{"formula": "HfN3TaTi", "sg": "P3m1, trigonal", "xc": "LDA", "enthalpy of formation [eV/atom]": -1.84}
{"formula": "PtSe4Sn", "sg": "C2/m, monoclinic", "xc": "PBE+D3(BJ)", "enthalpy of formation [eV/atom]": -0.37}
{"formula": "Ge2HfTe8Ti", "sg": "Cm, monoclinic", "xc": "rVV10", "enthalpy of formation [eV/atom]": -0.37}
{"formula": "NiRu3Si8", "sg": "Pm-3m, cubic", "xc": "GGA-PBEsol", "remark": "doubtful: it includes the strain energy of another functional's geometry", "enthalpy of formation [eV/atom]": -0.33}
{"formula": "Al4NP3", "sg": "P-43m, cubic", "xc": "GGA-PBE", "enthalpy of formation [eV/atom]": -0.69}
{"formula": "α-silicon nitride", "sg": "P31c, trigonal", "xc": "PBE+D3", "remark": "doubtful: it includes the strain energy of another functional's geometry", "enthalpy of formation [eV/atom]": -1.17, "experiment": "formation enthalpy = -828.9 kJ/mol, or -1.227 eV/atom (α)"}
{"formula": "Mg3ZnGe2O8", "sg": "P-3m1", "xc": "MACE-MPA-0+D3(BJ) (machine-learned potential)", "enthalpy of formation [eV/atom]": -2.28}
{"formula": "GeO12Si4Sn", "sg": "C2, monoclinic", "xc": "optB88-vdW", "remark": "doubtful: it includes the strain energy of another functional's geometry", "enthalpy of formation [eV/atom]": -2.52}
{"formula": "SeTaTe3W", "sg": "Pm, monoclinic", "xc": "MACE-MPA-0 (machine-learned potential)", "enthalpy of formation [eV/atom]": -0.35}
{"formula": "Fe2Ni3Zn", "sg": "P4/mmm, tetragonal", "xc": "PET-OMat-S (machine-learned potential)", "enthalpy of formation [eV/atom]": -0.11}
{"formula": "In3GaP2Sb2", "sg": "Fmm2", "xc": "GGA-PBEsol", "enthalpy of formation [eV/atom]": -0.11}
{"formula": "MoO6W", "sg": "Pmn2_1, orthorhombic", "case": "sheet, 1-layer", "xc": "r²SCAN", "remark": "doubtful: it includes the strain energy of another functional's geometry", "enthalpy of formation [eV/atom]": -2.13}